Calculated properties

## (001) Ru5ZnSi4 surface (P4/mmm, #123)
RPBE results
RPBE adsorption energy of N: -0.23 eV

## MnGaGe (P4/nmm), (111) surface
RPBE results
RPBE adsorption energy of N: 0.08 eV